Compound; Space group; System; Theory; Remark; Result
Ru/o-Hf0.5Zr0.5O2/Ru stack in short circuit ((111)-oriented Pca2_1 film, (0001)-oriented metal); -; 6 cation planes thick, ordered alloy, hcp Ru strained to fit the film, abrupt single-domain model, polarization counted from cubic fluorite, with 1/2 O added and 1/2 H added for each outermost cation at its top interface, polarized away from the top interface; TASK on r²SCAN+rVV10 geometries; not checked against measurements; out-of-plane electric field in the film (negative if it opposes the polarization) -2.0 MV/cm
gas-phase dissociative electron attachment e⁻ + Ga(MeCp) → Ga + MeCp⁻; -; -; ωB97M-V//ωB97X-D3(BJ); not checked against measurements; thermochemical threshold energy at 0 K 1.89 eV
Y in place of Hf at the 180° domain wall on (100) in polar orthorhombic (Pca21) HfO2; -; with the tetragonal pattern kept and the polar layers in register, charge -1, defect at (0, 0, 0) of the non-polar parent's cell, one defect per 51 Å² of wall, wall moving with oxygen staying in its cation tetrahedron; LDA on r²SCAN+rVV10 geometries; "not checked against measurements; depends on the cell's width"; barrier for the same area of wall without the defect 0.316 eV
interstitial Rh in fluorinated silica glass (SiOF) containing 7% F; -; in charge state +3, EF = (E_VBM + E_CBM)/2, averaged over the most favourable site per cell; r²SCAN+rVV10 on r²SCAN geometries; "not checked against measurements; the glass is a bond-switching model"; "solution energy (against bulk Rh) 11.13 eV; solution energy (against a free Rh atom) 5.34 eV"
polar orthorhombic (Pca21) HfO2 with Mg on 3.12% of the cation sites and compensating vacancies on 1.56% of the O sites; -; (111) film at +3% biaxial strain, one quasi-random Hf31MgO63 cell, single domain, axis 1 the long one and 3 along the polarization as counted from fluorite; DFT (LDA); not checked against measurements; "piezoelectric constant e31 -1.77 C/m²; piezoelectric constant e32 -1.55 C/m²; piezoelectric constant e15 -0.24 C/m²; piezoelectric constant e24 1.01 C/m²"
amorphous In-Zn mixed oxide with a molar In-to-Zn ratio of 1:2; -; Zn atom (bonded to 4 O at 1.88 to 2.07 Å), quenched sample no. 2, free of defects; LAK on r²SCAN geometries; "such values missed their lab check; a learned potential made the glass"; quadrupole coupling C_Q of ⁶⁷Zn -32.1 MHz
the reaction POF3* → PF3* + O* on Ir(111); -; -; r²SCAN+rVV10//rev-vdW-DF2; the same calculation in rev-vdW-DF2 missed its lab check; "activation barrier from the adsorbed reactant 0.05 eV; energy of the transition state relative to the gas-phase reactant -0.59 eV"
electron-attachment-induced fragmentation of vapor-phase IrHF2 into IrF2⁻ and neutral H; -; -; ωB97M-V//ωB97X-D3(BJ); not checked against measurements; thermochemical threshold energy at 0 K 0.12 eV
BH adsorbed on Mo(110) precovered with 10.7 F per nm²; -; 1.12 nm² cell; optB88-vdW//rev-vdW-DF2; "the same calculation in rev-vdW-DF2 missed its lab check on clean surfaces; the layer rearranges into a higher form than its reference, and a lower one may exist; the layer has a lower arrangement that the search missed"; "formation energy (against BH3(g) and H2(g)) -1.25 eV; change in adsorption energy from the clean surface (positive if weaker) 0.26 eV"
hydroxylated (-111) surface of monoclinic HfO2 with 2.3 terminal OH/nm² and 2.3 bridging OH/nm²; -; "band of the Hf-O stretch of OH bonded to Hf (mixed with the torsion of OH bonded to Hf; 2 modes per cell) at the reacting site before the step O-H* + HfI4 → O-HfI3* + HI, in-plane cell area of 1.3 nm²"; DFT-PBEsol; "not checked against measurements; less sure, as it couples to atoms that were held; rough, from few k-points"; infrared intensity (per cell, summed over both in-plane directions) 90 km/mol
the aqueous half-reaction [RuF(H2O)5]³⁺ + e⁻ ⇌ [RuF(H2O)5]²⁺; -; -; LC-ωPBE-D3(BJ)/SMD//B3LYP-D4 with no outer waters and a literature proton hydration energy; "the same calculation in ωB97M-V/SMD missed its lab check; the method's mean absolute error on like measurements is 0.44 V"; standard reduction potential vs SHE 2.42 V
a-InGaZnO4 at a low density of 5.53 g/cm³; -; "In atom (bonded to 4 O; 2.66 Å from the defect) at interstitial H (charge +1; as a hydroxyl; nearest metals Ga at 2.4 Å, In at 2.7 Å, Ga at 2.8 Å, Zn at 2.9 Å and In at 3.5 Å)"; DFT-r2SCAN; "not checked against measurements; a learned potential made the glass; without the cell's charged background, about 0.2 eV higher per unit of positive charge; with the core hole its sign may differ"; "initial-state In 1s binding-energy shift (relative to its element's mean in the defect-free film) 0.60 eV; initial-state In 1s binding-energy shift (relative to the same atom without the defect) 0.35 eV"
NbPd2 intermetallic; Immm; (111)-oriented single crystal, current in the (111) plane at 90° to [1-10], completely diffuse boundary scattering at the surfaces; r²SCAN + a Boltzmann size-effect model; "not checked against measurements; its bulk resistivity comes from a calculation that missed its lab check"; "thin-film resistivity at 295 K (5 nm thick) 35.7 μΩ cm; thin-film resistivity at 295 K (10 nm thick) 27.7 μΩ cm; thin-film resistivity at 295 K (20 nm thick) 23.6 μΩ cm"
(2×1) phase of H-covered Si(001); -; "reaction SnH4(g) + H* → SnH3* + H2(g) (exchange with a surface group; the two bonds swap partners) at a surface Ge atom next to Si, A = 2.36 nm² per surface cell"; ωB97M-V//r²SCAN+rVV10 with a CCSD(T) cluster correction; not checked against measurements; "adsorption energy before reaction (negative if bound) -0.30 eV; reaction energy (from the separated reactants to the separated products) -0.68 eV; reaction energy (from the separated reactants to the adsorbed products, before desorption) -0.76 eV; desorption energy of the gaseous product 0.07 eV"
elementary step HCN* → CN* + H* at the Co/Si-terminated (100) surface of CoSi; -; -; RPBE//rev-vdW-DF2; -; "activation barrier from the adsorbed reactant 0.65 eV; energy of the transition state relative to the gas-phase reactant -0.02 eV"
polar orthorhombic (Pca21) HfO2 with Ca on 3.12% of the cation sites and Nb on 6.25% of the cation sites; -; stress-free, one quasi-random Hf29Nb2CaO64 cell; DFT-HSE06; -; "mean static permittivity (at fixed strain) 22.1; static permittivity along the long axis a (at fixed strain) 19.4; static permittivity along b (at fixed strain) 24.2; static permittivity along the polar axis c (at fixed strain) 22.6"
splitting of CHNH* into CH* + NH* on the mixed silicon/titanium-terminated Ti5Si3(0001) surface; -; -; r²SCAN+rVV10//rev-vdW-DF2; "the same calculation in rev-vdW-DF2 missed its lab check; run without spin, with rev-vdW-DF2's change with spin added; the program warned about an electronic state"; activation barrier from the adsorbed reactant 1.04 eV
aqueous C6H8NO6⁻; -; "singlet, protonated at amine N and carboxyl O; ligand, in any protonation state: nitrilotriacetate"; ωB97M-V/SMD//B3LYP-D4 with 12 explicit outer waters; -; mean total intrinsic atomic orbital charge on the outer waters -0.36 e
gas-phase dissociation NbF5(NH3)⁺ (in loosely held pieces) → NbF5⁺ + NH3; -; -; ωB97M-V//ωB97X-D3(BJ); not checked against measurements; dissociation energy at 0 K 3.83 eV
Si(nPr)Cl3 adsorbed on bare Ru(0001); -; adsorbed as the whole molecule, 0.99 per square nanometre; vdW-DF2; "the same calculation in r2SCAN+rVV10 missed its lab check; at best metastable, as a reacted form is lower in r2SCAN+rVV10"; adsorption energy (negative if bound) -0.59 eV
amorphous oxide with a metal composition of In:Ga:Zn = 3:1:2; -; "metal with the most spin at interstitial H (charge 0; with a neutral H atom or a hole on O)"; DFT-r2SCAN; "a learned potential made the glass; the isotropic part lacks core polarization; such forms are almost never the stable ones; most sites ionize in HSE06"; "isotropic ⁶⁷Zn hyperfine coupling (mean over 8 sites where that is Zn) -37.0 MHz; isotropic ⁶⁷Zn hyperfine coupling (lowest of 8 sites where that is Zn) -68.0 MHz; isotropic ⁶⁷Zn hyperfine coupling (highest of 8 sites where that is Zn) -2.0 MHz; scatter (1σ) of the isotropic ⁶⁷Zn hyperfine coupling (over 8 sites where that is Zn) 21 MHz"
dissociation of an isolated MoF3Cl molecule into MoF3 and Cl⁻ upon capture of a free electron; -; -; CCSD(T)//ωB97X-D3(BJ); not checked against measurements; thermochemical threshold energy at 0 K -0.31 eV
adsorbate-free (010) face of NiSi (Miller indices referred to the Pnma cell with b shortest); -; "reaction Ru(tmm)(CO)3 → Ru(tmm)(CO)2* + CO* (Ru(tmm)(CO)3 = tricarbonyl(trimethylenemethane)ruthenium) at a full inhibitor layer of aniline (bound by aniline → C6H6N* + H*; 2.7 per nm²), 1.13 nm² supercell, gas pressure 10 Pa"; transition-state theory on optB88-vdW//r²SCAN+rVV10; "not checked against measurements; from a constrained structure, not a true saddle; the product can fall back, so it assumes a further step that takes 1 s; the slab has a lower form; with estimated vibrations"; "log10 of the net rate per site in s⁻¹, ignoring competing reactions (150 °C) -19.5; log10 of the net rate per site in s⁻¹, ignoring competing reactions (250 °C) -18.8; log10 of the net rate per site in s⁻¹, ignoring competing reactions (350 °C) -18.3"
disordered RuO2 layer on Ru(0001), with 3.8 OH per nm² (a model of ruthenium's native oxide); -; reaction O-H* + MoF6 → O-MoF5* + HF, 1.57 nm² cell, gas at 10 Pa; transition-state theory on rev-vdW-DF2//r²SCAN+rVV10; "this method missed its lab check on sticking probabilities; a higher saddle may lie on the way; a structure isn't fully relaxed; its electronic state is in doubt; one patch of a glass that a learned potential made; the reference surface relaxed to a lower form"; "Arrhenius activation energy of the reaction from the adsorbed state (250 °C) 0.30 eV; log10 of the rate constant of the reaction from the adsorbed state in s⁻¹ (250 °C) 10.0; log10 of the reverse rate constant in s⁻¹ (250 °C) 8.3; log10 of the reaction probability per collision (250 °C) 0.0"
isolated system of one neutral cobalt atom and one neutral technetium atom; -; for the lowest-energy unrestricted determinant found; scalar-relativistic CCSD(T); "less sure, as one determinant describes the pair poorly; unlike r2SCAN's"; net number of unpaired spins (1.5 Å apart) 0.00
Ge-I; -; point defect Rh_Ge, net spin moment: 1 μB for charge 0, 0 μB for charge -1; DD-r²SCAN + one-dimensional multiphonon theory with HSE06 coupling; "the carrier changes its orbital on the way; from an extrapolated curve; other routes probably dominate; such values missed their lab check badly, and real capture can be far faster"; direct multiphonon capture cross-section at 300 K (hole capture at charge -1) 1.4e-15 cm²
amorphous SiO2 with one OH group to six Si (modelled as Si36O75H6); -; reaction Si-O + NH3 → Si-NH2 + H-O of one molecule with one Si-O bond, at one 1.63 Å bond picked for a low transition state, with the attacked Si bonded to 4 O, and the leaving O to 2 Si at an angle of 138° to the bond; rev-vdW-DF2 on r²SCAN+rVV10 geometries; "not checked against measurements; the glass is a bond-switching model"; energy of the molecule beside the bond before it reacts (relative to the free gas and the empty glass) -0.50 eV
wurtzite BeO with Zn on 41.7% of the cation sites; -; stress-free, one quasi-random Be28Zn20O48 cell, single domain; DFT-PBEsol; not checked against measurements; "elastic constant C11 282 GPa; elastic constant C12 124 GPa; elastic constant C13 112 GPa; elastic constant C33 322 GPa; elastic constant C44 73 GPa"
Al2O3/Ga-terminated GaAs(001); -; "O atom (bonded to 1 Al at 1.70 Å and 1 Ga at 1.79 Å with an angle of 121°; 0.4 Å into the GaAs from the interface) in a stack"; r²SCAN ΔSCF on HSE06 geometries; "atoms' shifts narrowly missed their lab check; one small model of the interface; includes this model's interface dipole"; core-level O 1s binding-energy shift (relative to the mean line inside the amorphous Al2O3) -2.56 eV
4H-SiC; -; point defect Ni_Si, at the h site of Si, total magnetic moment 3 μ_B for q = -1 and 2 μ_B for q = -2; DFT-r2SCAN; such energies were too low in their lab check; "vertical emission energy if radiative (electron capture at charge -1) 0.22 eV; vertical photoionization energy (electron release from charge -2) 0.73 eV; vertical emission energy if radiative (hole capture at charge -2) 1.88 eV; vertical photoionization energy (hole release from charge -1) 2.39 eV"
amorphous In-Ga mixed oxide with a molar In-to-Ga ratio of 3:1; -; "O atom (neighbours Ga at 1.84 Å (which has 4 O), In at 2.10 Å (6 O), In at 2.17 Å (6 O); 2.51 Å from the defect) at an O vacancy (charge 0; the missing O was bonded to 1 In and 2 Ga; nearest metals Ga at 1.5 Å, In at 1.9 Å, Ga at 2.4 Å, Ga at 2.7 Å and Ga at 3.5 Å)"; r²SCAN ΔSCF; "not checked against measurements; a learned potential made the glass"; core-level O 1s binding-energy shift (relative to its element's mean in the defect-free film) -0.56 eV
zinc-blende CdS; F-43m; point defect W_Cd; DFT-HSE06; "spin-orbit coupling matters here, and is left out; less sure for a partly filled d or f shell; a charge may not be stable"; "transition level above valence band (+4/+3) 0.09 eV; transition level below conduction band (+4/+3) 2.02 eV; transition level above valence band (+3/+2) 0.31 eV; transition level below conduction band (+3/+2) 1.79 eV"